Calculations on an adlayer of dmap on Al/Cu-terminated η2-CuAl(001) (axes b < c < a) (1.48 nm² cell, dmap: 1-dimethylamino-2-propoxide) with rev-vdW-DF2 (remark: not checked against measurements) yield an adlayer formation energy per adsorbate at 0.7 nm⁻², from CH4(g), H2O(g), NH3(g) and H2(g) of 2.26 eV, an adlayer formation energy per adsorbate at 1.4 nm⁻², from CH4(g), H2O(g), NH3(g) and H2(g) of 2.27 eV, an adlayer formation energy per adsorbate at 2.0 nm⁻², from CH4(g), H2O(g), NH3(g) and H2(g) of 2.33 eV, an adlayer formation energy per adsorbate at 2.7 nm⁻², from CH4(g), H2O(g), NH3(g) and H2(g) of 2.51 eV and an adlayer formation energy per adsorbate at 4.1 nm⁻², from CH4(g), H2O(g), NH3(g) and H2(g) of 3.08 eV.
Calculations on an acetylacetonate (acac) overlayer on the Al-terminated NiAl(100) surface (1.49 nm² cell, acac: acetylacetonate) with r2SCAN+rVV10//rev-vdW-DF2 (remark: not checked against measurements; at best metastable in rev-vdW-DF2; a forced packing, past saturation) yield an adlayer formation energy per adsorbate at 4.7 nm⁻², from CH4(g), H2O(g) and H2(g) of 4.07 eV.
Calculations on NH2 on RuAl(110) with mixed Al/Ru termination (periodic surface cell of 1.01 square nanometres) with RPBE//rev-vdW-DF2 (remark: not checked against measurements; lies above a mixture of thinner and denser layers in rev-vdW-DF2) yield an average formation energy per adsorbate with respect to NH3 and H2 gases, 12.8 adsorbates/nm² of 0.47 eV.
Calculations on an adlayer of SiCl on Rh(100) (1.16 nm² cell) with RPBE//rev-vdW-DF2 yield an adlayer formation energy per adsorbate at 0.9 nm⁻², from SiH4(g), HCl(g) and H2(g) of -2.99 eV, an adlayer formation energy per adsorbate at 6.9 nm⁻², from SiH4(g), HCl(g) and H2(g) of -2.99 eV, an adlayer formation energy per adsorbate at 7.7 nm⁻², from SiH4(g), HCl(g) and H2(g) of -2.80 eV, an adlayer formation energy per adsorbate at 8.6 nm⁻², from SiH4(g), HCl(g) and H2(g) of -2.63 eV and an adlayer formation energy per adsorbate at 10.3 nm⁻², from SiH4(g), HCl(g) and H2(g) of -2.26 eV.